First-principles data

* Y3Cu2In3 [P-62m]: DFT-r2SCAN mean Bader charge (Y) 1.58 e, mean Bader charge (Cu) -1.20 e, mean Bader charge (In) -0.78 e